First-principles data

Compound  Space group  Theory  Volume per atom [Å³ per atom]
AlIn2  P4/mmm, tetragonal  rev-vdW-DF2  25.0
GeRu2O6  P-31m, trigonal  r²SCAN  9.8
Zn2SnMgTe4  I-4, tetragonal  r²SCAN  33.7
Zn3SSe2  Imm2, orthorhombic  PET-MAD-S 1.6+D3(BJ) (machine-learned potential)  21.3